According to r2SCAN+rVV10, BaBiInBr6 (P-31c) has a field gradient Vzz (Br) of 21.8 ×10²¹ V/m², a field gradient's asymmetry (Br) of 0.45, a quadrupole coupling size (Br) of 162 MHz and a highest NQR line (Br) of 83.9 MHz. At the r2SCAN+U+rVV10 level, C20H28CoNa2O26 (P-1) shows an electrons per atom (filled shells, O 2p) of 4.8 and a band centre from the valence band top (filled shells, O 2p) of -4.07 eV. At the r2SCAN shifted to the HSE06 gap with spin–orbit coupling level, Bi4(Te2O10)(IO3)2Cl2 (Cc) shows an onset of direct absorption at 1 per μm of 3.91 eV, a calculated onset above band gap of 0.00 eV, an onset of direct absorption at 10 per μm of 4.09 eV, a direct absorption at 589 nm of 0.00 per μm and an efficiency of an ideal solar cell 0.5 μm thick by direct absorption of 0.1 %. At the r2SCAN+rVV10 level, Cs2AgInAt6 (Fm-3m) shows an energy of formation of -0.84 eV per atom.